Computed values

[r²SCAN+rVV10] C11H17NO2 in P2_1: V/N = 8 Å3/atom
[r²SCAN+rVV10] Cs2AgI5 in Fmmm: effective mass of electrons along the crystallographic b axis = 0.15 mₑ, electron effective mass along the c axis = 18 mₑ
[DFT-r2SCAN] Ti3VIr2 in P-3m1: Curie temperature = 393 K, molecular-field ordering temperature = 475 K, Curie–Weiss temperature = 475 K, energy width of the spin-wave spectrum = 332 meV
[DFT-HSE06] Gd2GeO5 in C2/c: calculated E_gap = 5.7 eV
[DFT-r2SCAN] Sr2CaPd4In3 in P-4m2: formation energy = -0.7 eV per atom
[DFT-r2SCAN] LaPdCuGa2 in I-4m2: average volume of lanthanum atoms by Bader partitioning = 22.2 Å^3, average volume of palladium atoms by Bader partitioning = 21.2 Å^3, average volume of copper atoms by Bader partitioning = 16.6 Å^3, average volume of gallium atoms by Bader partitioning = 17.9 Å^3
[DFT-r2SCAN] NbNi12Zn3 in P4/mmm: Nb 4d contribution to N(EF) in states per eV per Nb atom = 0.30, Ni 3d contribution to N(EF) in states per eV per Ni atom = 0.59, Zn 3d contribution to N(EF) in states per eV per Zn atom = 0.019
[r²SCAN+U] HfV3O9 in Cc: electron mass 6° off the c-axis = 1.2 mₑ, electron effective mass at 6° from the normal to the bc plane = 1.4 mₑ, effective mass of electrons along the crystallographic b axis = 1.6 mₑ
[DFT-HSE06] La10Se19 in P4_2/n: calculated E_gap = 1.1 eV
[r²SCAN+rVV10] Y3Se in R-3m: Y 4d contribution to N(EF) in states per eV per Y atom = 0.80, Se 4p contribution to N(EF) in states per eV per Se atom = 0.094
[DFT-r2SCAN] Zr2NiSi2 in C2/m: CIE L* = 75, CIELAB red-green coordinate a* = 2, CIE b* = 4, chroma in the CIE L*a*b* colour space = 4
[DFT-r2SCAN] Ta4MoRh in P4/mmm: imaginary part of the interband dielectric function at 0.5 eV = 67, imaginary part of the interband dielectric function at 0.75 eV = 59, imaginary part of the interband dielectric function at 1 eV = 46, imaginary part of the interband dielectric function at 1.25 eV = 44, imaginary part of the interband dielectric function at 1.5 eV = 37, imaginary part of the interband dielectric function at 2 eV = 27